[r²SCAN ΔSCF on r²SCAN+rVV10 geometries] uncovered (111) face of rhodium, surface Rh atom (bonded to 9 Rh, and to Se of the adsorbate; 0.1 Å above the adsorbate-free surface's top heavy atom) beside intact adsorbed H2Se, coverage 1.01 × 10¹⁴ cm⁻² (remark: its lab check passed, but had no case like this; at best metastable, as a reacted form is lower): E_B(Rh 3d5/2) (E_F = 0, calibrated to one experimental line) = 307.12 eV, XPS chemical shift of Rh 3d5/2 from the substrate component = -0.10 eV, Rh 3d5/2 core-level shift excluding final-state screening, relative to the same line of the substrate = -0.31 eV, screening component of the substrate-referenced rhodium 3d5/2 binding-energy shift = 0.21 eV